Calculated properties

Crystal, Symmetry, Case, Method, CBM depth below vacuum [eV]
InGaAlN₃, "P3m1, no. 156", "(11-20) facet, film thickness 6.5 Å", HSE06@PBE, 4.07
MgCdZn₂O₄, "P3m1, no. 156", "(11-20) facet, film thickness 6.6 Å", PBEsol, 4.48